ωB97X-D3(BJ) gives gaseous IrHF3⁺ (singlet, cation of: trifluorohydridoiridium) a vibrational zero-point energy of 0.430 eV, a lowest harmonic frequency of 191 cm⁻¹ and a highest harmonic frequency of 2484 cm⁻¹. r2SCAN meta-GGA predicts that an O atom (bonded to 4 Zn; 3.81 Å from the defect) at an O vacancy (charge +2; the missing O was bonded to 4 Zn; nearest metals Zn at 2.0 Å, Zn at 2.4 Å, Zn at 2.4 Å, Zn at 2.5 Å and Zn at 3.2 Å) in amorphous In-Zn oxide (In:Zn = 1:5) (remark: not checked against measurements; a learned potential made the glass; includes a lasting rearrangement of the glass; without the cell's charged background, about 0.2 eV higher per unit of positive charge; with the core hole its sign may differ) has an initial-state O 1s core-level shift (CLS) from the mean O binding energy in the defect-free film of 0.08 eV and an initial-state chemical shift of the O 1s XPS binding energy from the same atom's defect-free value of -0.30 eV. r2SCAN + SOC gives Nb$_5$Pd$_4$P$_4$ (space group I4/m) (structure optimized with r2SCAN) a ballistic-limit conductance per cross-sectional area, current crossing the (001) plane of 0.330 ×10¹⁵ S/m², a ballistic-limit conductance per cross-sectional area, current crossing the (100) plane of 0.312 ×10¹⁵ S/m², a ballistic-limit conductance per cross-sectional area, current crossing the (110) plane of 0.313 ×10¹⁵ S/m², a ballistic-limit conductance per cross-sectional area, current crossing the (101) plane of 0.327 ×10¹⁵ S/m² and a ballistic-limit conductance per cross-sectional area, current crossing the (111) plane of 0.323 ×10¹⁵ S/m². HSE06 (relaxed in HSE06) gives interstitial O in amorphous In-Ga-Zn oxide (In:Ga:Zn = 2:1:1) (at a site where it rests at charge 0 as a peroxide ion, with O bonded to In at 2.25 Å, In at 2.38 Å, In at 2.43 Å, and O bonded to In at 2.27 Å, Ga at 2.34 Å, In at 2.47 Å, Fermi level at the conduction band minimum, against ½O2) (remark: a learned potential made the glass; not checked against measurements, and a related check on crystals missed; one site in one model; includes a lasting rearrangement of the glass) an energy of formation for charge state -1 of 0.19 eV and an energy of formation for charge state -2 of -0.82 eV. HSE06-D3(BJ)//r2SCAN+rVV10 gives ethanethiol adsorbed on a-SiO$_2$ with a surface OH coverage of 4.1 per nm² (1.45 nm² periodic slab model) (remark: not checked against measurements; one patch of a glass that a learned potential made; the slab has a lower form) a ΔE$_{ads}$ for the molecularly adsorbed state (negative = stable) of -0.91 eV. r2SCAN+rVV10//rev-vdW-DF2 gives *SiClF → *SiF + *Cl on Mo$_5$Si$_3$(110) (Si-terminated) (remark: not checked against measurements) a surface reaction energy ΔE, each adsorbate in its own cell of -0.25 eV. HSE06 on r2SCAN+rVV10 geometries predicts that Pca2₁ HfO$_2$ with 3.12% La on cation sites and 1.56% F on anion sites (zero stress, single Hf$_{31}$LaO$_{63}$F SQS, homogeneous polarization switching via the tetragonal phase) (remark: the tetragonal structure is distorted) has a calculated E$_g$ (at the transition state) of 6.3 eV. LC-ωPBE-D3(BJ)/SMD//B3LYP-D4 gives the aqueous cleavage of the Si-C bond of Si(OH)3-CH3 (a cluster model of a low-k organosilicate) by OH⁻ with N(CH3)4⁺ (3 further explicit waters, etchant at 1 mol/L, its parts already together, associative path) (remark: this method missed its lab check; the change with temperature is unreliable; B3LYP-D4 and ωB97M-V disagree, so the saddle may be misplaced) a log10 k (Eyring, per bond, k in s⁻¹, 80 °C, 1 M preassociated etchant) of -8.6.